Computed values

| Formula | Space group | Functional | Result |
|---|---|---|---|
| Ni9O14 | P-1, No. 2 | r2SCAN+U | shear modulus G 72 GPa; Young modulus 183 GPa |
| Al4Ge3O12 | C2/m, No. 12 | DFT-HSE06 | calculated min. direct gap 4.89 eV; calculated energy gap including spin-orbit interaction 4.89 eV; crystal density 4.70 g cm⁻³; ΔE vs. competing phases 22 meV atom⁻¹ |